Within rev-vdW-DF2//r²SCAN+rVV10, the reaction Ni* + Cl* + HBr(g) → NiBr* + HCl(g) at the added Ni atom (originally bonded to 4 Cl) on NiCl<sub>2</sub>(10-14) with one added NiCl<sub>2</sub> unit (1.44 nm² supercell) (remark: not checked against measurements; its electronic state is in doubt) is found to have a ΔE of ligand uptake of -0.28 eV.